First-principles data

| formula | system | method | remark | nearest-neighbor distance from the molecule's F to surface H [Å] | closest Mo···O contact, Mo of the molecule to O of an inhibitor [Å] | z-position of the precursor Mo relative to the top heavy atom of the undisturbed layer [Å] | Bader charge of the adsorbate [e] |
|---|---|---|---|---|---|---|---|
| amorphous Al2O3 with 7.2 OH per 100 Å² of surface | MoF6 adsorbed on a full inhibitor layer of ethanol (bound by EtOH + OH* → C2H5O* + H2O; 5.4 per nm²), in-plane cell area 1.11 nm² | r²SCAN+rVV10 | one patch of a glass that a learned potential made; the adsorbed precursor has a lower state, perhaps behind a barrier; the slab has a lower form | 1.66 | 2.11 | -1.6 | -0.35 |